{"formula": "CuBC4N4", "sg": "P-43m", "case": "Al_N defect, substituted fraction x = 1/16", "xc": "LDA", "remark": "doubtful: it includes the strain energy of another functional's geometry", "energy of substitution [eV]": 5.2}
{"formula": "Sn3Ge4Se2Te5", "sg": "Cm", "case": "Bi_Sn defect (site 2 of 3), substituted fraction x = 1/9", "xc": "r2SCAN", "remark": "doubtful: it includes the strain energy of another functional's geometry", "energy of substitution [eV]": 0.6}
{"formula": "NbSi4C5", "sg": "P3m1", "case": "Fe substituting for Nb, 1 in 7", "xc": "PBEsol", "energy of substitution [eV]": -0.1}
{"formula": "Ba7Ca", "sg": "Fm-3m", "case": "La_Ca defect, substituted fraction x = 1/4", "xc": "r2SCAN", "energy of substitution [eV]": 0.7}
{"formula": "MgCu2SiS4", "sg": "Pmn21", "case": "Pb substituting for Cu, 1 in 8", "xc": "r2SCAN+rVV10+SOC", "energy of substitution [eV]": 2.6}
{"formula": "MgLa2N2", "sg": "I4/mmm", "case": "Cd_Mg defect, substituted fraction x = 1/5", "xc": "PET-OMat-S (machine-learned potential)", "energy of substitution [eV]": 0.3}
{"formula": "BiNiF6", "sg": "R-3", "case": "Zn_Ni defect, substituted fraction x = 1/4", "xc": "PBEsol", "energy of substitution [eV]": -1.4}
{"formula": "Bi2In2Sb2Te9", "case": "Mg_Bi defect in a sheet, substituted fraction x = 1/4", "xc": "PBEsol", "energy of substitution [eV]": -0.6}
{"formula": "TiV2Ir", "sg": "F-43m", "case": "Hf_V defect (next to 4 Ti and 4 V), substituted fraction x = 1/16", "xc": "vdW-DF2", "remark": "doubtful: it includes the strain energy of another functional's geometry", "energy of substitution [eV]": 0.7}
{"formula": "Mn2Cl2BrI", "sg": "Cm", "case": "In substituting for Mn (next to 3 Br and 3 Cl), 1 in 8", "xc": "rVV10", "energy of substitution [eV]": 0.5}
{"formula": "wurtzite-stannite Cu2CdSiS4", "case": "Ge_Cd defect, substituted fraction x = 1/4", "xc": "PET-OMAD-S (machine-learned potential)", "energy of substitution [eV]": 1.3}
{"formula": "WC-type MoC", "case": "vanadium replacing Mo, substituted fraction x = 1/18", "xc": "PBEsol", "energy of substitution [eV]": 0.1}
{"formula": "YRuIrB2", "sg": "I-4m2", "case": "Pt substituting for Ru, 1 in 5", "xc": "r2SCAN", "energy of substitution [eV]": -0.2}
{"formula": "ScSb3S6", "sg": "P2_1/m", "case": "In_Sc defect, substituted fraction x = 1/4", "xc": "vdW-DF", "remark": "doubtful: it includes the strain energy of another functional's geometry", "energy of substitution [eV]": 4.2}
{"formula": "rock-salt CaO", "sg": "Fm-3m", "case": "In substituting for Ca, 1 in 27", "xc": "vdW-DF-cx", "remark": "doubtful: it includes the strain energy of another functional's geometry", "energy of substitution [eV]": 4.7}
{"formula": "cubic perovskite SrTiO3", "case": "Er_Sr defect, substituted fraction x = 1/8", "xc": "SevenNet-0+D3(BJ) (machine-learned potential)", "remark": "doubtful: the cell's symmetry or starting geometry may have kept it from a lower structure", "energy of substitution [eV]": 0.0}
{"formula": "Zr2Ti3NbN6", "sg": "P3m1", "case": "Hf substituting for Zr (site 1 of 2), 1 in 8", "xc": "HSE06", "remark": "doubtful: the cell isn't fully relaxed", "energy of substitution [eV]": 0.1}
{"formula": "Sc3PtNi2", "sg": "P4/mmm", "case": "Zr_Sc defect (8-fold site), substituted fraction x = 1/12", "xc": "AM05", "remark": "doubtful: it includes the strain energy of another functional's geometry", "energy of substitution [eV]": 0.2}
{"formula": "Pb2CdSnTe4", "sg": "P4mm", "case": "Bi_Te defect (next to 1 Cd, 1 Pb and 4 Sn), substituted fraction x = 1/16", "xc": "r2SCAN", "energy of substitution [eV]": 1.1}
{"formula": "pyrite-type MgO2", "case": "Se_O defect, substituted fraction x = 1/32", "xc": "LDA", "remark": "doubtful: it includes the strain energy of another functional's geometry", "energy of substitution [eV]": 3.6}
{"formula": "Mg3ZnO4", "sg": "Cm", "case": "Li_Mg defect (site 1 of 3), substituted fraction x = 1/12", "xc": "r2SCAN+D3(BJ)", "remark": "doubtful: it includes the strain energy of another functional's geometry", "energy of substitution [eV]": 3.9}
{"formula": "LaCu4Ga", "sg": "F-43m", "case": "Au_Cu defect, substituted fraction x = 1/16", "xc": "r2SCAN", "energy of substitution [eV]": -0.5}
{"formula": "Mg3HgZn2Te6", "sg": "P3m1", "case": "Tl_Hg defect, substituted fraction x = 1/4", "xc": "r2SCAN+rVV10", "remark": "doubtful: it includes the strain energy of another functional's geometry", "energy of substitution [eV]": 0.6}
{"formula": "In2Ga3Sb5", "sg": "F222", "case": "As_Sb defect (next to 4 Ga and 2 Sb), substituted fraction x = 1/15", "xc": "AM05", "remark": "doubtful: it includes the strain energy of another functional's geometry", "energy of substitution [eV]": 0.1}
{"formula": "wolframite-type MgWO4", "sg": "P2/c", "case": "Br_O defect (next to 1 W), substituted fraction x = 1/16", "xc": "PBEsol", "energy of substitution [eV]": 4.9}
{"formula": "fluorite-type PtSn2", "sg": "Fm-3m", "case": "Ge substituting for Pt, 1 in 8", "xc": "OFR2", "remark": "doubtful: it includes the strain energy of another functional's geometry", "energy of substitution [eV]": 2.7}
{"formula": "2H-NbS2", "case": "W_Nb defect, substituted fraction x = 1/8", "xc": "r2SCAN+D3(BJ)", "energy of substitution [eV]": 0.9}
{"formula": "Ca3Rh8In", "sg": "R3m", "case": "Pt_Rh defect (site 2 of 4), substituted fraction x = 1/32", "xc": "r2SCAN+SOC", "remark": "doubtful: it includes the strain energy of another functional's geometry", "energy of substitution [eV]": -1.0}
{"formula": "Mo2V2S7Se", "sg": "P1", "case": "Br_S defect (site 1 of 7), substituted fraction x = 1/14", "xc": "rVV10", "energy of substitution [eV]": -0.1}
{"formula": "ScPd5Te", "sg": "P4/mmm", "case": "S_Te defect, substituted fraction x = 1/4", "xc": "r2SCAN+rVV10+SOC", "remark": "doubtful: it includes the strain energy of another functional's geometry", "energy of substitution [eV]": 0.1}
{"formula": "Zr2Si", "sg": "I4/mcm", "case": "Nb substituting for Zr, 1 in 16", "xc": "PET-OMAD-S (machine-learned potential)", "energy of substitution [eV]": 0.4}
{"formula": "Ba2SnBiO6", "sg": "Fm-3m", "case": "Zr_Sn defect, substituted fraction x = 1/4", "xc": "r2SCAN", "energy of substitution [eV]": -5.1}